Calculated properties

bare Cu(111) surface, reaction Ta(NtBu)(NMe2)3 → C10H26N4Ta* + H* (by C-H scission; Ta(NtBu)(NMe2)3 = (tert-butylimido)tris(dimethylamido)tantalum) at a full inhibitor layer of butanethiol (bound by BuSH → C4H9S* + ½ H2; 6.1 per nm²), less one molecule per cell,, 1.48 nm² cell by r2SCAN+rVV10 (remark: a surface atom is drawn up, over an unknown barrier; an unconfirmed saddle; its electronic state is in doubt) => net Bader charge of the reacting C atom at the TS 0.53 e, net Bader charge of the reacting H atom at the TS -0.34 e